First-principles data

Q: What does hybrid DFT (HSE06) give for a neutral vacant O site (VO) in rhombohedral tin sesquioxide (Sn₂O₃) in #148?
A: The change of the net moment by a vacancy is 0.00 μB.

Task: estimate the DFT (r2SCAN) result for a neutral Fe vacancy in Fe3Co3Si2 in R3m.
Answer: change of the net moment by a vacancy -1.99 μB

Task: estimate the r²SCAN+rVV10 result for a neutral vacant Al site (VAl) in CuPt-ordered Ga₀.₅Al₀.₅As.
Answer: change of the net moment by a vacancy 1.37 μB

Q: What does hybrid DFT (HSE06) give for a neutral vacant O site (VO) in cubic GaAcO₃ in #221?
A: The change of the net moment by a vacancy is 0.00 μB.

Q: What does r²SCAN+rVV10 give for a neutral As vacancy in TlAsS2 in P21/c?
A: The change of the net moment by a vacancy is 1 μB.

Q: What does DFT (r2SCAN) give for a neutral vacant O site (VO) in bilayer Ruddlesden–Popper La-327 in #63?
A: The change of the net moment by a vacancy is 2 μB.

Q: What does r²SCAN+U give for a neutral vacant Mn site (VMn) in wolframite-type manganese molybdate in #13?
A: The change of the net moment by a vacancy is 7 μB.

Task: estimate the DFT (r2SCAN) result for a neutral O vacancy in Ca2BiO2(AsO4) in Cmc21.
Answer: change of the net moment by a vacancy 0.00 μB

Q: What does DFT (r2SCAN) give for a neutral vacant N site (VN) in orthorhombic PtCa₂N₂ in #71?
A: The change of the net moment by a vacancy is 0.72 μB.

Q: What does DFT (r2SCAN) give for a neutral vacant Ga site (VGa) in monoclinic AlGa₂Te₃ in #12?
A: The change of the net moment by a vacancy is 0.07 μB.

Task: estimate the r²SCAN+U result for a neutral O vacancy in Sr4Ti5Si4O22 in C2/m.
Answer: change of the net moment by a vacancy 0.00 μB

Task: estimate the r²SCAN+rVV10 result for a neutral vacant S site (VS) in trigonal Nd₆Ge₃S₁₄ in #143 (remark: 4f moments left out).
Answer: change of the net moment by a vacancy 0.00 μB

Q: What does r²SCAN+U give for a neutral vacant O site (Va_{O}) in zircon-type gadolinium vanadate?
A: The change of the net moment by a vacancy is 0.00 μB.

Q: What does r²SCAN+U give for a neutral vacant Ni site (VNi) in tetragonal NiAs₂O₄ in #135?
A: The change of the net moment by a vacancy is 3.75 μB.

Q: What does DFT (r2SCAN) give for a neutral vacant N site (VN) in hexagonal Ta₂LiN₃ in #193?
A: The change of the net moment by a vacancy is 0.00 μB.

Task: estimate the DFT (r2SCAN) result for a neutral vacant S site (VS) in trigonal MgY₂S₃ in #164.
Answer: change of the net moment by a vacancy 0.00 μB